Simulation summary

## CrSiTeO7 [P-1]
r²SCAN+rVV10 results
enthalpy of formation: -1.95 eV/atom

## AlCrO4F [P4/n]
r²SCAN+rVV10 results
total magnetic moment per atom: 0.00 Bohr magnetons per atom

## NiFe2Cl6 [C2/c]
r²SCAN+U+rVV10 results
D_calc: 3.17 g/cm³
decomposition energy ΔE_d (compound minus competing phases): 106 meV/atom

## HgGaTeSeI [Cm]
r²SCAN+rVV10 results
calculated E_g: 1.06 eV

## VPdAu [C2/c], double counting: fixed, bands: r2scan, kelvin: 600
r²SCAN+DMFT at 600 K with a fixed double counting results
magnetic-ion share of the DMFT DOS at the gap edge where that share is smaller (0 if gapless or if a wide band sets the gap): 0.00 %

## LaTi4Pd2 [Pmmn]
r2SCAN meta-GGA results
D_calc: 6.60 g/cm³
decomposition energy ΔE_d (compound minus competing phases): 42 meV/atom
E_coh: 4.80 eV/atom
DOS at the Fermi level: 0.88 per eV per atom

## CuMoTe2S6 [P1]
r²SCAN+rVV10 results
enthalpy of formation: -0.31 eV/atom

## YAg2ScO4 [P-31m]
r2SCAN meta-GGA results
total magnetic moment per atom: 0.00 Bohr magnetons per atom

## Ho2CrO2S4 [P-3m1]
r²SCAN+rVV10 results
V/N: 18.5 Å³ per atom

## TaNbMn4Sn2 (112) [P4/mmm]
r2SCAN meta-GGA results
surface formation energy: 1.42 J m⁻²

## Y2RuO5 [P21/c]
r2SCAN meta-GGA results
V/N: 12.5 Å³ per atom

## MnO2 [Pa-3]
r²SCAN+U results
enthalpy of formation: -1.67 eV/atom
experimental value: MnO2 (pyrolusite, P42/mnm): formation enthalpy -520 kJ/mol, or -1.796 eV/atom (298 K)

## Cu3Sb2 [P3]
r²SCAN+rVV10 results
D_calc: 7.60 g/cm³
decomposition energy ΔE_d (compound minus competing phases): 24 meV/atom
E_coh: 3.57 eV/atom
DOS at the Fermi level: 0.27 per eV per atom

## Y2NiIr [P21/m], (10-1) surface, no spin
r2SCAN meta-GGA results
vacuum work function: 3.43 eV

## Si3As2 [P63/mmc]
DD-r²SCANH with spin-orbit coupling results
calculated E_g: 2.10 eV

## V3O4 [I41md], transition: Néel
r²SCAN+U fit to orders results
molecular-field Néel point (fit to ordered spin states): 596 K
Weiss constant from a fit to ordered spin states: -164 K